- pre-reactive complex in the gas-phase insertion reaction of SiHCl3 with GeH2 to give GeH3SiCl3, spin multiplicity 1: ωB97X-D3(BJ) entropy at 298 K and 1 bar relative to the separated reactants -130.8 J/(mol K), Cl-Ge distance (additional bond between the two reactants) 2.69 Å, Cl-Ge Mayer bond order (additional bond between the two reactants) 0.26, total Hirshfeld charge on the first reactant's atoms 0.13 e
- product complex of the gas-phase ligand exchange Ni(dmap)2 + SiH(CH3)3 → NiH(dmap) + Si(CH3)3(OCH(CH2N(CH3)2)(CH3)), singlet; dmap: 1-dimethylamino-2-propoxide: ωB97X-D3(BJ) entropy at 298 K and 1 bar relative to the separated reactants -175.9 J/(mol K), total Hirshfeld charge on the first reactant's atoms 0.00 e
- the reactant complex of the gas-phase abstraction Cu(P(CH3)3)(acac) + CH3 → Cu(P(CH2)(CH3)2)(acac) + CH4, doublet; acac: acetylacetonate: ωB97X-D3(BJ) entropy at 298 K and 1 bar relative to the separated reactants -146.2 J/(mol K), Cu-C distance (additional bond between the two reactants) 1.99 Å, Cu-C Mayer bond order (additional bond between the two reactants) 0.89, total Hirshfeld charge on the first reactant's atoms 0.28 e, net spin population on the first reactant's atoms 0.74
- pre-reaction complex of the gas-phase ligand exchange Pt(CH3)2(CO)2 + AlH3 → PtH(CH3)(CO)2 + AlH2(CH3), spin multiplicity 1: ωB97X-D3(BJ) entropy at 298 K and 1 bar relative to the separated reactants -144.5 J/(mol K), Pt-Al distance (additional bond between the two reactants) 2.64 Å, Pt-Al Mayer bond order (additional bond between the two reactants) 0.43, total Hirshfeld charge on the first reactant's atoms 0.30 e